Computed values

LAK on r2SCAN geometries predicts that an O atom (bonded to 1 In, 1 Ga and 1 Zn; 3.39 Å from the defect) at interstitial H (charge -1; as a hydroxyl; nearest metals Ga at 2.2 Å, Ga at 2.5 Å, Ga at 2.7 Å, Zn at 2.8 Å and In at 3.0 Å) in amorphous InGaZnO4 (remark: such values missed their lab check; a learned potential made the glass; metals trap two of the electrons, and in HSE06 such forms are almost never as stable as charge +1; includes a lasting rearrangement of the glass; the sign means little, as η is near 1) has a ¹⁷O C_Q of -2.58 MHz. r²SCAN gives an O atom (neighbours Ga at 1.82 Å (which has 4 O), In at 2.05 Å (5 O), In at 2.22 Å (7 O); 2.52 Å from the defect) at an O vacancy holding two H (charge 0; as two H on metals; the missing O was bonded to 1 In and 2 Ga; nearest metals Ga at 1.8 Å, In at 2.2 Å, Ga at 2.5 Å, Ga at 2.9 Å and Ga at 3.5 Å) in amorphous In-Ga oxide (In:Ga = 3:1) (remark: such values missed their lab check; a learned potential made the glass) a ¹⁷O C_Q of 5.74 MHz and a quadrupolar asymmetry parameter ηQ of 0.14. LAK on r2SCAN geometries gives an O atom (bonded to 1 In, 2 Ga and 1 Zn at 1.82 to 2.31 Å) in amorphous multicomponent oxide with In, Ga and Zn cations in a mole ratio of 2:2:1 (defect-free, quenched sample 6) (remark: such values missed their lab check; a learned potential made the glass; the sign means little, as η is near 1) a ¹⁷O C_Q of 2.29 MHz. LAK on r2SCAN geometries predicts that an O atom (bonded to 1 Ga and 3 Zn; 2.94 Å from the defect) at interstitial H (charge -1; as H on metal; nearest metals Zn at 1.7 Å, Zn at 1.8 Å, Zn at 2.7 Å, Zn at 3.1 Å and Zn at 3.2 Å) in amorphous multicomponent oxide with In, Ga and Zn cations in a mole ratio of 5:1:6 (remark: such values missed their lab check; a learned potential made the glass; usually not the lowest form at this charge) has a ¹⁷O C_Q of -3.41 MHz. LAK on r2SCAN geometries predicts that an O atom (bonded to 1 Ga and 2 Zn; 2.91 Å from the defect) at an O vacancy holding one H (charge -1; as H on metal; the missing O was bonded to 4 Zn; nearest metals Zn at 1.1 Å, Zn at 1.6 Å, Zn at 2.2 Å, Zn at 3.2 Å and Zn at 3.3 Å) in amorphous multicomponent oxide with In, Ga and Zn cations in a mole ratio of 1:1:4 (remark: such values missed their lab check; a learned potential made the glass; metals trap two of the electrons, and in HSE06 such forms are almost never as stable as charge +1; includes a lasting rearrangement of the glass) has a ¹⁷O C_Q of -4.51 MHz. HSE06 on r2SCAN geometries gives an O atom (bonded to 2 In and 1 Ga; 3.24 Å from the defect) at interstitial H (charge -1; as H on metal; nearest metals Ga at 1.8 Å, In at 2.0 Å, In at 2.7 Å, In at 3.1 Å and In at 3.4 Å) in a-InGaO (In:Ga = 1:1) (remark: such values missed their lab check; a learned potential made the glass; usually not the lowest form at this charge; includes a lasting rearrangement of the glass) a ¹⁷O C_Q of 5.56 MHz. r²SCAN predicts that an O atom (bonded to 2 In and 1 Ga at 1.86 to 2.18 Å) in amorphous In-Ga-Zn oxide (In:Ga:Zn = 2:1:1) (defect-free, quenched sample 3) (remark: such values missed their lab check; a learned potential made the glass) has a ¹⁷O C_Q of -4.64 MHz and a quadrupolar asymmetry parameter ηQ of 0.78. HSE06 on r2SCAN geometries predicts that an O atom (bonded to 2 In, 1 Ga and 1 Zn; 3.07 Å from the defect) at an O vacancy (charge 0; the missing O was bonded to 1 Ga and 2 Zn; nearest metals Ga at 1.6 Å, Zn at 1.7 Å, Zn at 1.7 Å, Zn at 3.0 Å and Zn at 3.2 Å) in amorphous multicomponent oxide with In, Ga and Zn cations in a mole ratio of 5:1:3 (remark: such values missed their lab check; a learned potential made the glass) has a ¹⁷O C_Q of 3.24 MHz. HSE06 on r2SCAN geometries predicts that an O atom (bonded to 1 Ga and 2 Zn at 1.80 to 1.97 Å) in amorphous multicomponent oxide with In, Ga and Zn cations in a mole ratio of 1:3:2 (defect-free, quenched sample 2) (remark: such values missed their lab check; a learned potential made the glass; the sign means little, as η is near 1) has a ¹⁷O C_Q of -4.36 MHz. r²SCAN gives an O atom (bonded to 2 In and 1 Zn; 3.04 Å from the defect) at interstitial H (charge -1; as H on metal; nearest metals In at 1.7 Å, In at 2.2 Å, Zn at 2.3 Å, Zn at 3.4 Å and In at 3.5 Å) in amorphous multicomponent oxide with In, Ga and Zn cations in a mole ratio of 10:1:1 (remark: such values missed their lab check; a learned potential made the glass; usually not the lowest form at this charge; includes a lasting rearrangement of the glass) a ¹⁷O C_Q of 4.77 MHz and a quadrupolar asymmetry parameter ηQ of 0.58. r²SCAN predicts that an O atom (neighbours In at 2.08 Å (which has 4 O), In at 2.17 Å (5 O), In at 2.33 Å (6 O), In at 2.35 Å (5 O); 2.71 Å from the defect) at an O vacancy holding one H (charge +1; as H on metal; the missing O was bonded to 3 In and 1 Ga; nearest metals In at 2.0 Å, In at 2.2 Å, In at 2.3 Å, Ga at 2.8 Å and Zn at 3.2 Å) in amorphous multicomponent oxide with In, Ga and Zn cations in a mole ratio of 3:1:2 (remark: such values missed their lab check; a learned potential made the glass) has a ¹⁷O C_Q of 4.99 MHz and a quadrupolar asymmetry parameter ηQ of 0.29. HSE06 on r2SCAN geometries gives an O atom (bonded to 2 Ga and 1 Zn; to 1 In and 2 Ga without the defect; 3.66 Å from the defect) at interstitial H (charge -1; as a hydroxyl; nearest metals Zn at 2.4 Å, Zn at 2.4 Å, In at 2.6 Å, Zn at 2.7 Å and Zn at 2.7 Å) in amorphous multicomponent oxide with In, Ga and Zn cations in a mole ratio of 1:3:6 (remark: such values missed their lab check; a learned potential made the glass; metals trap two of the electrons, and in HSE06 such forms are almost never as stable as charge +1) a ¹⁷O C_Q of 5.06 MHz. r²SCAN predicts that an O atom (bonded to 3 Ga at 1.90 to 2.05 Å) in amorphous Ga2O3 (a-Ga2O3) (defect-free, quenched sample 3) (remark: such values missed their lab check; a learned potential made the glass) has a ¹⁷O C_Q of 3.48 MHz and a quadrupolar asymmetry parameter ηQ of 0.58.